Computed values

(2×1)-reconstructed Si(100) surface with each dimer capped by one OH and one H and all OH on the same side of the row, band of the Si-O stretch of O bonded to Hf and Si (mixed with the Hf-O stretch of O bonded to Hf and Si; one mode per cell) at the reacting site after the step O-H* + Hf(NEtMe)4 → O-Hf(NEtMe)3* + HNEtMe, A_cell = 1.2 nm² by rev-vdW-DF2 (remark: the product may have lower forms) -> ν̃_harm 927 cm⁻¹
a-SiO2 terminated by OH at an areal density of 4.1 nm⁻², band of the wag of CH2 bonded to C and N (mixed with the umbrella of CH3 bonded to C; 2 modes per cell) at the reacting site before the step O-H* + O-Hf(NEtMe)3* → (O)2Hf(NEtMe)2* + HNEtMe (earlier: Hf(NEtMe)4 binds at O-H and loses NEtMe as HNEtMe), A_cell = 1.5 nm² by r²SCAN+rVV10 (remark: such values missed their lab check in r2SCAN+rVV10; one small patch, and a learned potential made the glass) -> intensity-weighted mean harmonic frequency 1372 cm⁻¹